Compound & Case & Method & Remark & Core-level Ru 3d5/2 binding energy (from the Fermi level, calibrated to one measured line) [eV] & Core-level Ru 3d5/2 binding-energy shift (relative to the substrate's own line) [eV] \\
\hline
bare Ru(0001) surface & surface Ru atom (bonded to 9 Ru, and to Cl and Hf of the adsorbate; level with the adsorbate-free surface's top heavy atom) beside intact adsorbed HfCp2Cl2, 0.99 nm⁻² coverage & PBEsol ΔSCF on r2SCAN+rVV10 geometries & its lab check passed, but had no case like this; partly dissociated, with a bond stretched by over 18% & 279.82 & -0.17 \\